Computed values

## surface decomposition of SiBr$_{3}$I* to SiBr$_{3}$* + I* on the Si termination of tetragonal-phase MoSi$_{2}$(112)
rev-vdW-DF2 results
Si-I distance in the transition state (breaking bond): 3.51 Å
magnitude of the transition state's imaginary frequency (rigid slab): 33 cm-1
net Bader charge on the adsorbate in the transition state: -0.90 e
zero-point correction to the forward barrier: -0.01 eV